When vacancy-assisted iron migration in cubic TiC (titanium(IV) carbide) [Fm3̄m] (replacing titanium, with a titanium-site vacancy as its partner) is calculated with DFT (r2SCAN) (remark: not checked against measurements), the solute-vacancy binding energy (positive if they attract) is 0.74 eV. We ran DFT (r2SCAN) on an In atom (bonded to 5 O; 3.74 Å from the defect) at an O vacancy (charge 0; the missing O was bonded to 1 In, 1 Ga and 2 Zn; nearest metals Ga at 1.5 Å, Zn at 1.7 Å, Zn at 2.1 Å, In at 2.4 Å and Zn at 3.4 Å) in amorphous 4:2:3 indium-gallium-zinc oxide (remark: not checked against measurements; a learned potential made the glass; with the core hole its sign may differ) and found that its initial-state In 1s binding-energy shift (relative to its element's mean in the defect-free film) is 0.26 eV and its initial-state In 1s binding-energy shift (relative to the same atom without the defect) is 0.15 eV. When the germanium-vacancy pair (Ge(Si)–V(Si)) in 4H-carborundum [P6₃mc] (kk configuration on Si sites, total magnetic moment 2 μ_B for q = -2 and 1 μ_B for q = -3) is calculated with r2SCAN + one-dimensional multiphonon theory with HSE06 coupling (remark: the spin is unsure; the pair isn't bound at some charges; such values missed their lab check badly, and real capture can be far faster), the direct multiphonon capture cross-section at 300 K (electron capture at charge -2) is 7.1e-21 cm². We ran ωB97M-V//ωB97X-D3(BJ) on Cl loss from gas-phase MgCl(NiPr₂)⁺ to give rearranged Mg(NiPr₂)⁺ (remark: not checked against measurements) and found that its dissociation energy at 0 K is 4.07 eV. We ran DFT (r2SCAN) on an O atom (bonded to 3 In; 3.38 Å from the defect) at an O vacancy (charge 0; the missing O was bonded to 3 In; nearest metals In at 1.5 Å, In at 2.3 Å, In at 2.8 Å, In at 3.8 Å and In at 3.9 Å) in amorphous 4:1:1 indium-gallium-zinc oxide (remark: such values missed their lab check; a learned potential made the glass; includes a lasting rearrangement of the glass) and found that its quadrupole coupling C_Q of ¹⁷O is 2.17 MHz and its field-gradient asymmetry η is 0.83. We ran DFT (r2SCAN) on Sn at the Σ5 (310)[001] symmetric tilt grain boundary in bcc W (substituting for W 2.1 Å from the boundary plane, one solute atom per 0.79 nm²) (remark: this method missed its lab check) and found that its segregation energy from a substitutional site in bulk W (negative if bound) is -0.54 eV. When CH₃C(CH₂)OH adsorbed on the Al/Cu-terminated (001) surface of η2-CuAl, indexed with b < c < a is calculated with detailed balance with unit sticking on rev-vdW-DF2 (remark: this method missed its lab check on binding energies), the log10 of the desorption rate constant in s⁻¹ (200 °C) is 0.3, the log10 of the desorption rate constant in s⁻¹ (300 °C) is 3.4 and the log10 of the desorption rate constant in s⁻¹ (400 °C) is 5.6. When MeOH adsorbed on diamond(111), with one H on each top C atom (coverage 1.14 per nm², intact) is calculated with r2SCAN+rVV10, the deformation energy of the surface is 0.00 eV, the deformation energy of the adsorbate is 0.00 eV, the interaction energy of the deformed adsorbate and surface is -0.20 eV, the nonlocal dispersion term of the adsorption energy is -0.13 eV, the zero-point energy change on adsorption is 0.01 eV and the highest harmonic wavenumber of the adsorbate is 3809 cm-1. When an F atom (in HF, which has no bond to the surface; bonded to H; accepting 2 H bonds from O, donating an H bond to O) of reacted atomic F (turned into HF (with H from the slab, with no bond to the surface)) on (101) surface of α-cristobalite SiO₂ with a single-silanol density of 4.9 nm⁻² (adsorbate coverage of 0.61 per nm²) is calculated with r2SCAN on r2SCAN+rVV10 geometries (remark: other products may be lower; less sure, as electrons probably drifted into a level that the hole pulls down), the Bader charge of F (with the core hole, counting its charge) is -0.02 e and the adsorbate's gain of Bader electrons with the core hole (which overstates the charge transfer) is 0.17. We ran RPBE//rev-vdW-DF2 on the cleavage of BH₃* into BH₂* and H* on the (0001) face of ruthenium predosed with 3.1 Me-amd per square nanometre (1.59 nm² cell, Me-amd: N,N'-dimethylacetamidinate) (remark: the clean surface's cell may differ in width) and found that its energy of the transition state less that on the clean surface, both relative to the gas is 0.49 eV. We ran DFT (r2SCAN) on substitutional platinum on the cadmium site in zinc-blende cadmium monosulfide [F4̄3m] and found that its distance from the Pt atom to its nearest neighbour, S (charge 0) is 2.38 Å, its displacement of the Pt atom from the lattice site (charge 0) is 0.27 Å, its distance from the Pt atom to its nearest neighbour, S (charge -1) is 2.31 Å and its displacement of the Pt atom from the lattice site (charge -1) is 0.85 Å. We ran hybrid DFT (HSE06) on Sc on Hf's site next to a vacancy of O in monoclinic HfO2 [P21/c] (charge +2, spin 1/2, on the O site with 3 Hf at a mean 2.08 Å, about C1 symmetry) and found that its net spin on all the Hf atoms is -0.02 electrons, its net spin on all the O atoms is 1.03 electrons and its net spin on all the Sc atoms is -0.01 electrons. When a Si dangling bond (backed by two Si and one O) with B in place of the Si (charge 0; 1.1 Å into the Si from the interface; nearest its centre are B at 0.0 Å, O at 1.3 Å and Si at 2.0 Å) in a stack of Si(001) with an overlayer of HfO₂ is calculated with PBEsol on HSE06 geometries (remark: atoms' shifts narrowly missed their lab check; one small model of the interface), the initial-state O 1s binding-energy shift caused by the defect (one atom 3.8 Å from the defect's centre) is 0.00 eV, the initial-state Si 2p binding-energy shift caused by the defect (mean over 2 atoms 3.9 Å from the defect's centre, the lower in value of 2 sorts there) is 0.01 eV, the initial-state Si 2p binding-energy shift caused by the defect (mean over 2 atoms 3.9 Å from the defect's centre, the higher in value of 2 sorts there) is 0.08 eV, the initial-state O 1s binding-energy shift caused by the defect (one atom 3.9 Å from the defect's centre) is 0.11 eV and the initial-state Si 2p binding-energy shift caused by the defect (one atom 4.3 Å from the defect's centre) is -0.04 eV. When the gas-phase protolysis Ta(OH)2F3 + H2O → Ta(OH)3F2 + HF is calculated with transition-state theory with Eckart tunneling on ωB97M-V//ωB97X-D3(BJ) (remark: this method missed its lab check on rates), the log10 of the reaction probability per collision (100 °C, high-pressure limit) is -6.4, the log10 of the reaction probability per collision (200 °C, high-pressure limit) is -5.7, the log10 of the reaction probability per collision (300 °C, high-pressure limit) is -5.3 and the log10 of the reaction probability per collision (400 °C, high-pressure limit) is -5.0. When a vacancy of O next to interstitial H in alpha-quartz GeO2 [P3121] (charge -1, C2 symmetry, local vibrational mode: the 3rd highest of 4, mostly of atoms other than the defect's H, in a phonon gap) is calculated with PBEsol at r2SCAN's lattice (remark: its lab check passed, but had no case like this; the structure may be metastable in r2SCAN), the harmonic wavenumber is 395 cm-1. We ran PBEsol ΔSCF on r2SCAN geometries on an O atom (bonded to 1 Si at 1.61 Å and 1 Ru at 2.04 Å with an angle of 146°; 2.1 Å from the defect's centre; 2.0 Å into the amorphous SiO2 from the electrode's outer plane) at an O vacancy (3.8 Å into the amorphous SiO2 from the electrode's outer plane) in a stack of Ru(0001)/a-SiO₂/Ru(0001) stack with 1.1 extra O atoms per nm² (remark: atoms' shifts narrowly missed their lab check; one small model of the interface; the shift's zero is unsure by a few tenths of an eV) and found that its core-level O 1s binding-energy shift (relative to the mean line 3 to 5.5 Å from the metal in the amorphous SiO2 without the defect) is -2.26 eV, its initial-state part of the O 1s shift (relative to the mean line 3 to 5.5 Å from the metal in the amorphous SiO2 without the defect) is -0.40 eV and its final-state (screening) part of the O 1s shift (relative to the mean line 3 to 5.5 Å from the metal in the amorphous SiO2 without the defect) is -1.86 eV. We ran hybrid DFT (HSE06) on interstitial Co inside the layer in free-standing monolayer 1T-HfS2 (remark: a further charge may be stable) and found that its only stable charge is 0.00 e. When interstitial Ir in Ta5N6 [P63/mcm] is calculated with RPBE on r2SCAN geometries (remark: not checked against measurements), the solution energy (against bulk Ir) is 5.33 eV. We ran r2SCAN on r2SCAN+rVV10 geometries on the reaction W-O + HCl → W-Cl + H-O of one molecule with one W-O bond in amorphous WO3 (at one 1.69 Å bond picked as typical, with the attacked W bonded to 5 O, and the leaving O to 1 W) (remark: barely checked against measurements; a learned potential made the glass; its cells are open ones, with large voids; probably about 0.2 eV too low, to judge by coupled cluster on molecules; the search is unsure in glasses with a metal; the attacked bond doesn't fully break) and found that its transition-state energy (relative to the free gas and the empty glass) is 0.84 eV and its activation barrier (from the molecule's lowest state beside the bond) is 0.50 eV. When the band of the skeletal bend at C bonded to three C and N (mixed with the skeletal bend at SiH2 bonded to N and O; the 3rd highest in wavenumber of 3 such; one mode per cell) at the reacting site before the step O-H* + O-SiH2(NHtBu)* → (O)2SiH2* + tBuNH2 (earlier: SiH2(NHtBu)2 binds at O-H and loses NHtBu as tBuNH2) on amorphous InGaZnO4 with 6.9 OH per nm² (1.2 nm² cell) is calculated with DFT (PBEsol) (remark: not checked against measurements; one small patch, and a learned potential made the glass), the infrared intensity (per cell, field normal to the surface) is 0.1 km/mol. When gaseous RhF3 (name: rhodium trifluoride) is calculated with G0W0@ωB97X-D3(BJ)//ωB97X-D3(BJ) (remark: not checked against measurements), the binding energy of occupied level 7 (counted from the highest, with levels of like energy grouped) is 14.1 eV, the binding energy of occupied level 8 (counted from the highest, with levels of like energy grouped) is 15.0 eV, the binding energy of occupied level 9 (counted from the highest, with levels of like energy grouped) is 15.5 eV, the binding energy of occupied level 10 (counted from the highest, with levels of like energy grouped) is 15.7 eV, the binding energy of occupied level 11 (counted from the highest, with levels of like energy grouped) is 16.0 eV and the binding energy of occupied level 12 (counted from the highest, with levels of like energy grouped) is 16.5 eV. When the reactant complex of the gas-phase oxidative addition Rh(MeCp) + SiHCl3 → RhH(SiCl3)(MeCp) (triplet) is calculated with PBE0-D3(BJ)//ωB97X-D3(BJ) (remark: not checked against measurements), the enthalpy at 298 K relative to the separated reactants is -77.5 kJ/mol. We ran DFT (r2SCAN) on an O atom (bonded to 1 In, 1 Ga and 1 Zn; 2.98 Å from the defect) (the higher in shift of 2 such) at an O vacancy (charge 0; the missing O was bonded to 3 In and 1 Zn; nearest metals Zn at 1.9 Å, In at 1.9 Å, In at 2.1 Å, In at 2.3 Å and Ga at 3.3 Å) in amorphous 2:1:3 indium-gallium-zinc oxide (remark: not checked against measurements; a learned potential made the glass; with the core hole its sign may differ) and found that its initial-state O 1s binding-energy shift (relative to its element's mean in the defect-free film) is 0.05 eV and its initial-state O 1s binding-energy shift (relative to the same atom without the defect) is -0.02 eV. When a Ga atom (in C2H6Ga; bonded to 2 C, and to 2 O of the surface) of the adsorbed product of the step O-H* + GaMe3 → O-GaMe2* + CH4 on hydroxyl-covered monoclinic ZrO₂(1̄11) with a bridging OH density of 4.5 × 10¹⁴ cm⁻² (adsorbate coverage of 0.75 per nm²) is calculated with PBEsol ΔSCF on r2SCAN+rVV10 geometries (remark: its lab check passed, but had no case like this; its calibration, in a metal, may not carry over; the product may have lower forms), the core-level Ga 2p3/2 binding energy (from the vacuum level of the adsorbate-free surface, calibrated to one measured line) is 1121.19 eV. When the gallium-gallium pair (Ga(Mg)–Ga(Mg)) in cubic MgO (magnesium monoxide) [Fm3̄m] (energetically preferred configuration in each charge state) is calculated with hybrid DFT (HSE06) (remark: the pair may not be bound; not checked against measurements), the change in formation energy at a hydrostatic volume change of -1.5% (charge +2, Fermi level at the valence band top) is 7 meV, the change in formation energy at a hydrostatic volume change of +1.5% (charge +2, Fermi level at the valence band top) is -5 meV, the change in formation energy at -2% biaxial strain in the (001) plane in the most favourable orientation (charge +2, Fermi level at the valence band top) is 94 meV, the change in formation energy at +2% biaxial strain in the (001) plane in the most favourable orientation (charge +2, Fermi level at the valence band top) is 26 meV, the change in formation energy at -1% strain under uniaxial stress along [110] in the most favourable orientation (charge +2, Fermi level at the valence band top) is 65 meV and the change in formation energy at +1% strain under uniaxial stress along [110] in the most favourable orientation (charge +2, Fermi level at the valence band top) is 82 meV. We ran HSE06 on r2SCAN geometries on an O atom (bonded to 3 Ga; 3.34 Å from the defect) at an O vacancy with one H 4.1 Å away (charge -1; as H on metal; the missing O was bonded to 2 Ga and 1 Zn; the metals nearest to the vacant site are Zn at 1.3 Å, Ga at 1.4 Å, Ga at 2.5 Å, Ga at 3.3 Å and Ga at 3.7 Å) in amorphous Ga-Zn oxide (Ga:Zn = 2:1) (remark: such values missed their lab check; a learned potential made the glass; metals trap two of the electrons; includes a lasting rearrangement of the glass) and found that its quadrupole coupling C_Q of ¹⁷O is 6.06 MHz. We ran hybrid DFT (HSE06) on Mg on Al's site next to Mg on Al's site in α-Al2O3 [R-3c] (charge 0, spin 1, about Ci symmetry, nucleus: O with 4 Al at 1.85 to 2.00 Å, 2.62 Å from the atom with the most spin, mean of 2 alike) and found that its principal ¹⁷O hyperfine value (smallest in size) is 1.89 MHz, its principal ¹⁷O hyperfine value (middle in size) is 1.95 MHz, its principal ¹⁷O hyperfine value (largest in size) is -5.95 MHz and its core-polarization part of the isotropic ¹⁷O hyperfine coupling is 2.01 MHz. We ran hybrid DFT (HSE06) on defect complex of an oxygen vacancy and an added nitrogen atom near the a-HfO₂/a-SiO₂ heterointerface (model 2) (0.3 Å from interface 1 on the amorphous HfO₂ side) (remark: one site in one model; this method missed its lab check) and found that its transition level above valence band of amorphous HfO2 (+1/0) is 2.32 eV and its transition level above valence band of amorphous HfO2 (0/-1) is 2.49 eV. When the etch step (*N)3SiF + HCl(g) → (*N)2SiClF + *NH (HCl breaking the Si-N back bond) on NH₂/NH-terminated β-Si₃N₄(101̄0) (4.5 NH₂/nm², 4.5 NH/nm²) (simulation cell of 1.32 nm²) is calculated with rev-vdW-DF2//r2SCAN+rVV10 (remark: not checked against measurements), the reaction energy (from the separated reactants to the product) is 0.46 eV and the reaction energy (from the separated reactants to the product, at the best site found) is 0.20 eV. When an interstitial nitrogen atom in tetragonal ordered Mg₀.₅Zn₀.₅Se [P4̄m2] (atomically ordered alloy) is calculated with r2SCAN+rVV10, the Bader charge of the N atom (defect charge +1) is -1.27 e, the Bader charge of the N atom (defect charge 0) is -1.29 e and the Bader charge of the N atom (defect charge -1) is -1.56 e. We ran r2SCAN with HSE06 band edges on interstitial N in rhombohedral BaTiO3 [R3m] (with the pure elements as reservoirs) (remark: a lower state may be missing; not checked against measurements) and found that its formation energy with Fermi level in mid gap is 4.61 eV and its most stable charge with Fermi level in mid gap is 0.00 e. We ran hybrid DFT (HSE06) on Te on Si's site near the interface of pseudomorphic Si0.75Ge0.25 on Si(001) (2.1 Å into the Si0.75Ge0.25 from interface 1, at a site bonded to 4 Si, Fermi level at the VBM of Si0.75Ge0.25, against trigonal Te and Si) (remark: one site in one model; includes a wider rearrangement of the stack; not checked against measurements) and found that its formation energy (charge +2) is 1.04 eV, its formation energy (charge +1) is 1.55 eV and its formation energy (charge 0) is 2.28 eV.